L12 Cu3Au in Pm-3m was studied in r2SCAN, from the optical spectrum, where its free-carrier plasma energy equals 7.59 eV. Se₂Y in P4/nmm was studied in r2SCAN, from the optical spectrum, where its free-carrier plasma energy equals 5.49 eV. Within r2SCAN, from the optical spectrum, SrCaNi2H6 in Fm-3m is found to have a free-carrier plasma energy of 5.05 eV. Within r2SCAN, from the optical spectrum, N₈Sc₃TaZr₃ in R3̄m is found to have a free-carrier plasma energy of 4.58 eV.